| compound | space group | theory | mean radius of the first coordination shell around the sulfur site [Å] |
|---|---|---|---|
| Sr3MoS6 | C2/m | r2SCAN | 2.395 |
| InRuS4 | P2_1/c | r2SCAN | 2.385 |
| Bi2Ge2S5 | Cm | HSE06 | 2.829 |
| S4WZn | C2/c | r2SCAN+rVV10 | 2.376 |